Q: What does HSE06 + spin-orbit coupling give for valence-band holes in CsYbBr3 in Pm-3m, #221 (remark: The holes are so heavy that they may hop rather than move in bands, which the calculation assumes)?
A: The Seebeck coefficient (1e+18 cm⁻³ doping, 300 K) is 831 μV K⁻¹, the Seebeck coefficient (1e+19 cm⁻³ doping, 300 K) is 633 μV K⁻¹, the Seebeck coefficient (1e+20 cm⁻³ doping, 300 K) is 435 μV K⁻¹ and the Seebeck coefficient (1e+21 cm⁻³ doping, 300 K) is 239 μV K⁻¹.

Task: estimate the HSE06 + spin-orbit coupling result for electrons in AgHgAsS3 in Cc.
Answer: Seebeck coefficient (1e+18 cm⁻³ doping, 300 K) -438 μV K⁻¹, Seebeck coefficient (1e+19 cm⁻³ doping, 300 K) -244 μV K⁻¹, Seebeck coefficient (1e+20 cm⁻³ doping, 300 K) -81 μV K⁻¹ and Seebeck coefficient (1e+21 cm⁻³ doping, 300 K) -29 μV K⁻¹